Simulation summary

hcp Ru (space group P63/mmc), Mn substitutional, 1 in 36 by r²SCAN => substitution energy 0.53 eV
rock salt ZnO (space group Fm-3m), Cd incorporated on the Zn sublattice, 1 in 16 by r²SCAN => lattice constant a 4.300 Å, mean distance from the doped site to its 6 nearest neighbours 2.255 Å, change in volume per atom 2.271 %
KCrO2 (space group P63/mmc), neutral O vacancy, 32-atom cell by vdW-DF-cx (remark: not the ground state) => net spin moment of the cell 24 μB, largest spin moment on one atom 2.801 μB
BiCd2SbO6 (space group R3) by TM => electron effective mass 0.76 m_e
Cd2Pr, (10-10) slab, about 9 Å thick, with Li for the outermost Cd by PBEsol => magnetic moment 1.03 μB/atom
Cs2CdGeTe4 (space group I-42m), (100) surface, 9.0 Å film by HISS+SOC => calculated smallest direct gap 2.132 eV
CoIn4 (space group R-3m), Cd substituting for In (12-fold site), 1 in 28 by SG4 => density of states within about 0.4 eV of the Fermi level 0.462 states/eV per atom
Sn8La2Mg (space group P4/mmm) by HSE06 => density of states within about 0.4 eV of the Fermi level 0.459 states/eV per atom
AlHf2N (space group R-3m), neutral Hf vacancy, 28-atom cell by r2SCAN+SOC => density of states within about 0.4 eV of the Fermi level 0.307 states/eV per atom
GaRhSr2(11-20) surface (space group R3m), 4.3 Å film by vdW-DF-cx (remark: doubtful) => density of states within about 0.2 eV of the Fermi level 0.645 states/eV per atom
Ni8Pt2Fe(100) surface (space group C2/m), 12.3 Å film by MACE-MPA-0 (machine-learned potential) => surface energy 2.30 J/m2
baryte (BaSO4), (001) face, 10.7 Å film by HSE06 => calculated smallest direct gap 6.789 eV
Pd2Si (space group P4/nmm), Ge incorporated on the Si sublattice, 1 in 8 by LDA => density of states within about 0.4 eV of the Fermi level 0.191 states/eV per atom
ordered Ta0.5Nb0.5CuAl (space group Amm2) by r2SCAN+D3(BJ)+SOC => density of states within about 0.4 eV of the Fermi level 0.642 states/eV per atom
VOF(100) surface (space group Pnma), 10.5 Å film by HISS => calculated band gap 4.41 eV
Pt12Mg3Ge (space group P4/mmm), neutral interstitial C, 32-atom cell, from the pure elements by HSE06 (remark: doubtful: it includes the strain energy of another functional's geometry) => formation energy 1.31 eV
GaAlHf4S (space group P-1) by PBEsol => formation energy -0.72 eV/atom
ZrAsS(100) surface (space group Immm), 7.2 Å film by PBEsol => work function 4.30 eV
Sc4Ni5Zn (space group P4/mmm) by HSEsol => calculated band gap 0.00 eV
ordered In0.5Ga0.5P0.75As0.25(11-20) surface (space group P3m1), 6.0 Å film by HSE06 => ionization potential 5.84 eV
Ir(0001) surface (space group P63/mmc), 6.6 Å film by HISS => work function 5.80 eV [observed: Ir (fcc, Fm-3m): work function 5.27 eV]
CoLaC (space group P42/mmc) by PBEsol => density of states within about 0.4 eV of the Fermi level 0.728 states/eV per atom
Nb2MgCa3N6 (space group P1) by TPSS => hole mass (harmonic mean over directions) 0.655 m_e, energy of mixing from Ca2NbN3 and Mg2NbN3 in the C2/c structure 25.39 meV/atom
MoTiSi3C5 (space group P3m1), vanadium incorporated on the Mo sublattice, 1 in 4 by HSE06 => density of states within about 0.4 eV of the Fermi level 0.178 states/eV per atom